First-principles data

Pb$_{4}$Sb$_{6}$S$_{13}$ (space group P1, #1), under 0.5 GPa pressure; rVV10; harmonic average of the effective mass of holes over crystal directions 1.256 mₑ
ScTlSe$_{2}$O$_{8}$ (space group P$\bar{3}$m1, #164); r2SCAN (remark: doubtful); harmonic average of the effective mass of holes over crystal directions 3.493 mₑ
CaB$_{2}$Se$_{4}$ (space group Cccm, #66), fixed CaB$_{2}$S$_{4}$ cell; MS-PBEl; harmonic average of the effective mass of holes over crystal directions 0.469 mₑ
Pb$_{2}$ScBiO$_{6}$ (space group R$\bar{3}$, #148), uniaxially strained by +0.75% along [0001]; mBJ; harmonic average of the effective mass of holes over crystal directions 1.379 mₑ
B6NP5 (space group Pmm2); r2SCAN; harmonic average of the effective mass of holes over crystal directions 0.280 mₑ; optical transition energy (median) 6.672 eV
PtN$_{2}$ (space group Pa$\bar{3}$, #205); LDA; harmonic average of the effective mass of holes over crystal directions 0.273 mₑ
Sn3MgO4 (space group Amm2); LDA; harmonic average of the effective mass of holes over crystal directions 0.738 mₑ
Be$_{2}$Cd$_{3}$SSe$_{4}$ (space group I$\bar{4}$m2, #119); PBEsol; harmonic average of the effective mass of holes over crystal directions 0.269 mₑ; Hill-averaged shear modulus G$_{H}$ 22.68 GPa; Young's modulus E in the Hill approximation 60.79 GPa; second-order elastic constant C$_{11}$ 95.46 GPa; second-order elastic constant C$_{12}$ 34.54 GPa
Mg$_{2}$V$_{2}$O$_{7}$ (space group P$\bar{1}$, #2); r2SCAN (remark: doubtful); harmonic average of the effective mass of holes over crystal directions 2.561 mₑ
NaLiBeGeSe4 (space group I-4), +1% uniaxial strain along [001], other dimensions held; r2SCAN; harmonic average of the effective mass of holes over crystal directions 0.640 mₑ
LiBaYICl$_{5}$ (space group P1, #1); r2SCAN (remark: doubtful); harmonic average of the effective mass of holes over crystal directions 4.149 mₑ
FrKAlAgCl6 (space group F-43m); r2SCAN (remark: doubtful); harmonic average of the effective mass of holes over crystal directions 1.193 mₑ